Calculations on CSi9 in I-4 with GFN1-xTB (tight binding) yield a G$_{Hill}$ of 54.56 GPa, an E$_{VRH}$ of 139.3 GPa, a second-order elastic constant C$_{11}$ of 165.4 GPa, a second-order elastic constant C$_{12}$ of 66.94 GPa and a second-order elastic constant C$_{13}$ of 79.31 GPa.

With DFT (PBEsol), we obtain for ZnMgSSe in No. 160 a calculated E$_{g}$ (direct) of 1.871 eV.

Calculations on B19 WIr in Pmma (+1.6% biaxial strain in the (001) plane) with r2SCAN meta-GGA yield a calculated band gap of 0.00 eV.

With r2SCAN meta-GGA, we obtain for Cu$_{3}$Ag$_{2}$Pt in No. 187 (remark: without LO-TO splitting) a highest-frequency Γ mode without LO–TO splitting of 217 cm-1.

With r2SCAN meta-GGA, we obtain for W$_{3}$Ti$_{2}$CN$_{4}$ in No. 156 a cell volume per atom of 10.0 Å³ per atom.

With r2SCAN meta-GGA, we obtain for AlNiCo$_{2}$ in No. 123 (ε_[110] = -1%, uniaxial) a mean strain normal to the load axis of 0.217 %.

Calculations on AlGaSe$_{3}$ in No. 161 with DFT-LDA (remark: without LO-TO splitting) yield a highest-frequency Γ mode without LO–TO splitting of 311 cm-1.

Calculations on CuLuOS in No. 67 with WC yield an average electron effective mass of 0.60 m_e.

With DFT-LDA, we obtain for Ni$_{5}$Ti in No. 65 (ε_[001] = -3%, uniaxial) a cell volume per atom of 10.5 Å³ per atom.

Calculations on Mg$_{3}$RbCs$_{2}$H$_{9}$ in No. 166 (ε_[11$\bar{2}$0] = -2%, uniaxial) with SG4 yield an E(ε) − E(0) of 1.053 meV per atom and a uniaxial normal stress (compression negative) of -0.997 GPa.

Calculations on KMgCuS2 in P2/c with DFT (PBEsol) yield a cell volume per atom of 23.0 Å³ per atom.

With PET-MAD-S 1.6 (machine-learned potential), we obtain for ZnCd$_{3}$Mg$_{2}$S$_{6}$ in No. 115 a cell volume per atom of 23.4 Å³ per atom.

Calculations on MgGaAlSeSTe2 in P1 (+1.5% biaxial strain in the (010) plane) with DFT (PBEsol) yield a low-frequency dielectric constant of 10.1.

With PET-OMAD-S (machine-learned potential), we obtain for BiAgSrBa in No. 216 (+4.5% isotropic strain within the (111) plane) an E(ε) − E(0) of 22.44 meV per atom and an average in-plane stress (tensile positive) of 2.272 GPa.

Calculations on Cs2CdCl2Br2 in I4/mmm with r2SCAN meta-GGA yield a cell volume per atom of 36.0 Å³ per atom.

With r2SCAN-L, we obtain for AuAgZn2 in Fm-3m (remark: doubtful: it includes the strain energy of another functional's geometry) a heat of formation of -0.11 eV atom⁻¹.

With r2SCAN meta-GGA, we obtain for CdNaRbSe$_{2}$ in No. 119 a heat of formation of -1.13 eV atom⁻¹.

Calculations on Al$_{2}$Mg$_{6}$Sr in No. 123 with revTPSS yield a cell volume per atom of 24.2 Å³ per atom.

With HSE06 hybrid DFT, we obtain for InCd$_{2}$PN$_{4}$ in No. 31 a calculated band gap of 1.47 eV.

Calculations on InCo in No. 221 with WC yield a N(E) within ~0.2 eV of E$_{F}$ of 0.694 states/eV per atom, a ⟨v$_{F}$⟩ of 3.799 10⁵ m/s, a spin polarisation in the vicinity of the Fermi level of 27.50 % and a maximum local spin moment of 0.438 μB.

With DFT (PBEsol), we obtain for GaNiTa in No. 189 a lowest zone-center optical phonon frequency (negative if imaginary) of 75.40 cm-1.

With r2SCAN meta-GGA, we obtain for SnMgTe$_{2}$ in No. 166 (at a pressure of 0.5 GPa) a lattice parameter a of 4.347 Å, a c-axis length of 42.78 Å, a ρ of 5.666 g/cm³, a ⟨d$_{NN}$⟩ of 3.051 Å, a minimum distance from Te to its nearest neighbors of 2.992 Å and a distance from tellurium to the furthest atom in its first coordination sphere of 3.171 Å.

Calculations on PtAgYb$_{2}$Sb$_{2}$ in No. 115 with LAK (remark: doubtful) yield a N(E) within ~0.4 eV of E$_{F}$ of 0.405 states/eV per atom.

Calculations on VSc$_{3}$O$_{4}$Br$_{4}$ in No. 42 (at a pressure of 3 GPa) with rev-vdW-DF2+U yield a maximum local spin moment of 1.906 μB.

Calculations on Zn$_{4}$SiGeO$_{8}$ in No. 216 with DFT (PBEsol) (remark: without LO-TO splitting) yield a highest-frequency Γ mode without LO–TO splitting of 770 cm-1.

Calculations on CaCsP in No. 129 (+0.5% isotropic strain within the (001) plane) with r2SCAN meta-GGA yield a lattice parameter a of 5.108 Å, a c-axis length of 8.067 Å, a ρ of 3.218 g/cm³, a ⟨d$_{NN}$⟩ of 3.157 Å, a minimum distance from P to its nearest neighbors of 2.903 Å and a distance from phosphorus to the furthest atom in its first coordination sphere of 2.903 Å.

Calculations on ZnMg$_{3}$Te$_{4}$ in No. 215 (+4.5% isotropic strain within the (111) plane) with r2SCAN+D3(BJ)-ATM yield a lowest zone-center optical phonon frequency (negative if imaginary) of 61.30 cm-1, an orientationally averaged electronic relative permittivity ε$_{r}$,∞ of 5.622 and a static refractive index n(0) averaged over directions of 2.371.

With r2SCAN meta-GGA, we obtain for ZnCdMg$_{2}$Se$_{4}$ in No. 38 a ρ of 4.330 g/cm³, a ⟨d$_{NN}$⟩ of 2.524 Å, a lattice parameter a of 4.186 Å, a b of 8.406 Å, a c-axis length of 11.82 Å and an average distance from the Se site to its 4 nearest neighbors of 2.567 Å.

Calculations on Ba2MgS2Cl2 in I4/mmm with rev-vdW-DF2 yield an average electron effective mass of 0.44 m_e.

Calculations on In2GaAlP4 in P3m1, trigonal with DFT-LDA (remark: doubtful: it includes the strain energy of another functional's geometry) yield a heat of formation of -0.33 eV atom⁻¹.

Calculations on Ta3Pt in Pm-3n with HSE06 hybrid DFT yield a K$_{0}$ of 245 GPa.

Calculations on Al$_{2}$CdSeTe$_{3}$ in No. 1 with DFT (PBEsol) yield a low-frequency dielectric constant of 10.6.